First-principles data

a Pt2Fe(101) slab in I4/mmm (film 13.2 angstroms in thickness) was studied in HSE06 hybrid DFT (remark: doubtful: it includes the strain energy of another functional's geometry), where its surface energy σ equals 1.90 J/m2.

a NiPd2Co(11-20) slab in R3m (film 5.3 angstroms in thickness) was studied in EAM (force field), where its surface energy σ equals 1.83 J/m2.

Within DFT (PBEsol), an Al2In3Ti3(10-10) slab in P-62m (film 6.4 angstroms in thickness) is found to have a surface energy σ of 1.51 J/m2.

Within r²SCAN+SOC, a TiWSiC3(11-20) slab in P3m1 (film 7.9 angstroms in thickness) (remark: doubtful: it includes the strain energy of another functional's geometry) is found to have a surface energy σ of 1.99 J/m2.

a BiInCs2I6(10-10) slab in R-3 (film 7.7 angstroms in thickness) was studied in PET-OMat-S (machine-learned potential), where its surface energy σ equals 0.08 J/m2.

Within HSE06 hybrid DFT, the (001) surface of MgSnGe2O6 in C2/c (5.4 Å film) is found to have a surface energy σ of 0.55 J/m2.

The (001) surface of NiWO4 in P21/c (10.0 Å film) was studied in DFT (PBEsol), where its surface energy σ equals 0.99 J/m2.

a Co3Ti4(0001) slab in P63/m (film 4.2 angstroms in thickness) was studied in SevenNet-0 (machine-learned potential), where its surface energy σ equals 1.29 J/m2.

The (110) surface of MgScCu2 in Fm-3m (6.7 Å film) was studied in r2SCAN meta-GGA, where its surface energy σ equals 1.32 J/m2.

a LaHS2(100) slab in P21/m (film 15.6 angstroms in thickness) was studied in BLYP (remark: doubtful: it includes the strain energy of another functional's geometry), where its surface energy σ equals 0.29 J/m2.

an Al2CuAg2(10-11) slab in R-3m (film 9.9 angstroms in thickness) was studied in r2SCAN meta-GGA (remark: doubtful: the reference from which the result counts may be unsound), where its surface energy σ equals 1.02 J/m2.

The (110) surface of TiRuCoAl in F-43m (4.2 Å film) was studied in DFT-LDA (remark: doubtful: it includes the strain energy of another functional's geometry), where its surface energy σ equals 2.65 J/m2.